When Hf₂CSn (space group R3m) is calculated with optPBE-vdW, the density of states within about 0.4 eV of the Fermi level is 0.341 states/eV per atom.

We ran r²SCAN on Cd at the Mg position (site 2 of 2) in Mg₃Sc₉O₂ (space group P3̄m1) (1 out of 6) and found that its substitution energy is -0.80 eV.

When a neutral missing vanadium atom in barium metavanadate (space group C2/m) (calculated in a cell of 27 atoms) is calculated with GGA-PBEsol, the net spin moment of the cell is 1 μB and the largest spin moment on one atom is 0.627 μB.

When the (112̄0) Be₆NiZn surface (space group R3̄m) (7.3 Å thick layer) is calculated with SG4 (remark: doubtful: it includes the strain energy of another functional's geometry), the surface energy is 1.94 J/m².

We ran r²SCAN on the (101) Y₅PtZn₄ surface (space group P4/mmm) (3.5 Å thick layer) and found that its surface energy is 1.38 J/m².

We ran HSE on Nb substituting for Ta in TaVMo6 (space group P4/mmm) (1 in 4) (remark: doubtful: it includes the strain energy of another functional's geometry) and found that its substitution energy is 0.13 eV.

When the (11-20) surface of Mg8Ag6Sn (space group R-3) (8.0 Å film) is calculated with r²SCAN (remark: doubtful), the density of states within about 0.2 eV of the Fermi level is 0.323 states/eV per atom.

We ran r²SCAN on a neutral Ge-on-Sn antisite in Yb2SnGe2 (space group P4/mbm) (30-atom cell, from the pure elements) and found that its defect formation energy is 0.32 eV.

When CaZnSiGeN₄ (space group I4̄) is calculated with GGA-PBEsol, the volume is 11.8 Å³ per atom.

We ran MACE-MPA-0 (machine-learned potential) on Hf₃UN₄ (space group Pm3̄m) and found that its bulk modulus is 251 GPa.

We ran HSE on the (010) Ca₂Cu₂Sn surface (space group C2/c) (8.4 Å thick layer) (remark: doubtful: it includes the strain energy of another functional's geometry) and found that its surface energy is 0.80 J/m².

We ran r²SCAN on the (101) Y₅Sn₃ surface (space group I4/mcm) (13.5 Å thick layer) and found that its surface energy is 0.99 J/m².

We ran HISS on the (010) Cu₂HgGeS₃Se surface (space group Cm) (11.7 Å thick layer) (remark: doubtful: it includes the strain energy of another functional's geometry) and found that its surface energy is 0.46 J/m².

We ran GGA-PBEsol on Zn at the Pt position in PtSi₂ (space group Fm3̄m) (1 out of 16) and found that its substitution energy is 3.43 eV.

We ran MACE-MPA-0 (machine-learned potential) on MgTaIrZn (space group F4̄3m) and found that its bulk modulus is 154 GPa.

When the (100) ScZnSn surface (space group Pnma) (13.3 Å thick layer) is calculated with LDA, the computed band gap is 0.00 eV.